Computed values

Task: estimate the LDA (VWN) result for Ag (silver).
Answer: density of states N(E) averaged over approximately EF ± 0.2 eV 0.263 states/eV per atom and average vF 14.17 10⁵ m/s

Task: estimate the rev-vdW-DF2 result for trigonal lead gallium telluride (Pb2Ga2Te5) (space group P-3m1) (-3% equibiaxial strain in (11-20)).
Answer: density of states N(E) averaged over approximately EF ± 0.2 eV 0.400 states/eV per atom, energy difference ΔE with respect to the unstrained lattice 6.385 meV/atom and average of the two in-plane principal stresses (tension taken as positive) -1.336 GPa